First-principles data

Formula  Case  Functional  Remark  E_seg at the most stable site vs. the same site type in bulk Al3Sc (negative if bound) [eV]
W substituting for Sc at the Σ11 (113)[1-10] symmetric tilt grain boundary in L12 Al3Sc  0.9 solute atoms per nm²  RPBE  not checked against measurements  -0.80